DFT results

formula; space group; theory; remark; result
W₂ZrNbC₄; P1̄; SCAN+rVV10; doubtful: it includes the strain energy of another functional's geometry; energy relative to the P2/m order 27.67 meV/atom
GaHg₂LiTe₄; I4̄; DFT (PBEsol); -; "density 6.492 g/cm³; mean distance to the nearest neighbour 2.686 Å; lattice constant a 6.302 Å; lattice constant c 12.73 Å; mean distance from the Li site to its 4 nearest neighbours 2.686 Å"